[PET-MAD-S 1.6 (machine-learned potential)] Hg4MgZnSe4Te2 (No. 21): transverse elastic wave velocity in the polycrystal = 1.521 km/s, Debye temperature (elastic) = 164.4 K
[DFT-LDA] B2PN (No. 122): transverse elastic wave velocity in the polycrystal = 8.388 km/s, Debye temperature (elastic) = 1352 K
[SevenNet-0 (machine-learned potential)] Fe2Al3Ga (No. 5): transverse elastic wave velocity in the polycrystal = 2.138 km/s, Debye temperature (elastic) = 307.0 K
[DFT (PBEsol)] Sr2LaTaO6 (C2/m): transverse elastic wave velocity in the polycrystal = 2.716 km/s, Debye temperature (elastic) = 368.3 K